DFT results

mBEEF predicts that InAlTe3 in P21/c (remark: doubtful: it includes the strain energy of another functional's geometry) has a formation energy of -0.45 eV/atom.